First-principles data

hydrogenated amorphous Si network (H12Si108) in which 10% of the atoms are H, reaction Si-H + H2S → Si-SH + H2 of one molecule with one Si-H bond, lowest found in a search over such bonds / r2SCAN on r2SCAN+rVV10 geometries (remark: the same calculation in r2SCAN+rVV10 missed its lab check on reaction energies; a learned potential made the glass; some cells of the glass have a lower form) / E_products − E_reactants (free molecule and empty glass as reactants, byproduct removed to the gas phase) -0.43 eV
Zn4SeS3 [P-43m], W_i center, an ordered alloy / r2SCAN with HSE06 band edges (remark: a lower state may be missing; such peaks were too low in GaN) / peak emission energy E_em for hole capture at charge +1 (if radiative) 1.39 eV
the aqueous cleavage of the Si-N bond of SiH-NH at a corner of the cage Si4(NH)6, whose other corners bear H (a cluster model of silicon nitride) by water (helped by H3PO4), 3 further explicit waters, etchant at 1 mol/L, associative path / ωB97M-V/SMD//B3LYP-D4 (remark: this method missed its lab check; no saddle was found, so a constrained structure stands in for it) / relative Gibbs energy of TS1 (Si-O formation, 25 °C, separated reactants taken as zero) 8.6 kJ mol⁻¹
amorphous InGaO_x (In/Ga = 2/1), In atom (bonded to 6 O; 2.76 Å from the defect) at interstitial H (charge +1; as a hydroxyl; nearest metals In at 2.6 Å, Ga at 2.6 Å, In at 2.7 Å, In at 2.8 Å and In at 3.5 Å) / LAK on r2SCAN geometries (remark: such values missed their lab check, which had only other elements; a learned potential made the glass) / ¹¹⁵In NMR quadrupolar coupling parameter C_Q 190 MHz
carbon [Fd-3m], C-site Si at a full 60° dislocation, Burgers vector 1/2⟨110⟩, line along ⟨110⟩, glide plane (111), core structure: glide set, with a 5/7 ring and its core atoms paired along the line, one defect per 10.1 Å of line / r²SCAN (remark: not checked against measurements) / charge transition level ε(0/-1) at the dislocation core, relative to the bulk VBM 2.95 eV
dissociation of adsorbed CHCHCH into adsorbed C2H2 and CH on Al/Cu-terminated η2-CuAl(001) (axis setting b < c < a) / harmonic transition-state theory on r2SCAN+rVV10//rev-vdW-DF2 (remark: the same calculation in rev-vdW-DF2 missed its lab check on barriers; the surface itself rearranges) / log10 k_fwd (s⁻¹) at 200 °C -9.2 / log10 k_fwd (s⁻¹) at 300 °C -5.4 / log10 k_fwd (s⁻¹) at 400 °C -2.6 / 300 °C reverse rate constant per site at unit coverages, log10(k/s⁻¹) -0.6
Sb_6 cluster on uncovered β-Si3N4(0001), lowest form found, unreacted with the surface / rev-vdW-DF2 (remark: the same calculation in r2SCAN+rVV10 missed its lab check; a larger cell may hold a lower, longer shape; the surface is metastable, as it has a lower form; the flat form isn't level) / E_b/n relative to isolated adatoms (positive = attractive) 0.62 eV / ΔE for detaching one adatom to infinite separation on the surface 0.50 eV / E_b = (E_slab + n E_atom − E_cluster/slab)/n 3.75 eV / splitting energy into 4-atom + 2-atom adsorbed clusters -1.41 eV
hydroxylated monoclinic HfO2(001) surface (7.6 bridging OH/nm²), O atom (in MoO2; bonded to Mo) of the adsorbed product of the step O-H* + O-MoO2Cl* → (O)2MoO2* + HCl (earlier: MoO2Cl2 binds at O-H and loses Cl as HCl), coverage 0.95 per nm² / HSE06 ΔSCF on r2SCAN+rVV10 geometries (remark: its lab check passed, but had no case like this; the product may have lower forms) / binding energy E_b of the oxygen 1s level with respect to the vacuum level of the surface without adsorbates (calibrated to one measured line) 535.91 eV / binding energy offset of the oxygen 1s photoemission peak from the substrate's own peak 0.60 eV